formula, case, functional, remark, binding energy offset of the zirconium 3d5/2 photoemission peak from the substrate's own peak [eV], "Zr 3d5/2 XPS shift due to initial-state effects, measured from the substrate's own peak [eV]", final-state contribution to the Zr 3d5/2 core-level shift relative to the substrate peak [eV]
monoclinic ZrO2(001) hydroxylated to 7.5 bridged OH groups/nm², "Zr atom (in C9H24N3Zr; bonded to 3 N, and to 3 O of the surface) of the adsorbed product of the step O-H* + Zr(NEtMe)4 → O-Zr(NEtMe)3* + HNEtMe, adsorbed at an areal density of 0.93/nm²", r2SCAN ΔSCF on r2SCAN+rVV10 geometries, "its lab check passed, but had no case like this; the product may have lower forms; less sure for a transition metal in a compound", -0.94, -0.87, -0.07